{"formula": "InGaSSe", "sg": "P-6m2", "case": "-1% biaxial strain in the (0001) plane", "xc": "r2SCAN+rVV10", "calculated band gap [eV]": 1.19}
{"formula": "cubic GaN", "xc": "hybrid DFT (HSE06)", "calculated band gap [eV]": 2.84, "experimental value": "band gap 3.3 eV (zincblende, 0 K)"}
{"formula": "YInGeSiO₇", "sg": "P1", "case": "+1% biaxial strain in the (001) plane", "xc": "HSE06@PBE", "calculated band gap [eV]": 4.75}
{"formula": "InGaO3", "sg": "R3c", "case": "+1.6% uniaxial strain along [11-20]", "xc": "DFT (r2SCAN)", "calculated band gap [eV]": 2.37, "experimental value": "unstrained InGaO3 (β-Ga2O3 type, C2/m): band gap 3.3 eV (approximate)"}
{"formula": "Ba₂SnTiO₆", "sg": "P4/mmm", "case": "+1% biaxial strain in the (110) plane", "xc": "PBE0", "calculated band gap [eV]": 4.04}
{"formula": "LaZnPO", "sg": "P4/nmm", "case": "-0.5% biaxial strain in the (100) plane", "xc": "HSE06@PBE", "calculated band gap [eV]": 1.43, "experimental value": "unstrained LaZnPO (P4/nmm): band gap 1.5 eV (approximate)"}
{"formula": "Na₄Mg₂SeS₃", "sg": "Fmm2", "case": "+4.5% uniaxial strain along [010], other dimensions held", "xc": "PBE0@PBE", "calculated band gap [eV]": 4.13}
{"formula": "zinc-blende ZnS", "case": "at 4 GPa", "xc": "GW (G₀W₀@PBE)", "calculated band gap [eV]": 3.35, "experimental value": "ZnS (sphalerite, F-43m) at ambient pressure: band gap 3.6 eV"}
{"formula": "PbSrTi₂O₆", "sg": "P4/mmm", "xc": "hybrid DFT (HSE06)", "calculated band gap [eV]": 3.17, "experimental value": "Pb0.5Sr0.5TiO3 (alloy): optical gap 3.55 eV (film)"}
{"formula": "HfPtS₄", "sg": "P2/m", "xc": "r2SCAN+rVV10", "calculated band gap [eV]": 0.96}
{"formula": "Sb₂Se₂Te", "case": "two-dimensional structure", "xc": "hybrid DFT (HSE06)", "calculated band gap [eV]": 1.16}
{"formula": "Zn", "sg": "P6/mmm", "xc": "PBE+D3", "calculated band gap [eV]": 0.00, "experimental value": "Zn (phase not stated): band gap 0 eV (a metal, no gap)"}